Calculated properties

When Ni3Cr [P6_3/mmc, #194] is calculated with r2SCAN (remark: not the ground state), the formation energy from the elements is 0.1 eV atom⁻¹.
We ran mBEEF on Sn3S [P6_322, #182] and found that its formation energy from the elements is 0.2 eV atom⁻¹.
We ran r2SCAN on PtUGe [P-62m, #189] (remark: doubtful) and found that its formation energy from the elements is -0.7 eV atom⁻¹.
We ran r2SCAN on Pt3Ge [P6_3/mmc, #194] and found that its formation energy from the elements is -0.1 eV atom⁻¹.